First-principles data

crystal & space group & method & cell volume per atom [Å^3/atom] \\
\hline
Au$_{16}$Pd$_3$PtU$_4$ & P-43m & SevenNet-0 (machine-learned potential) & 19.9 \\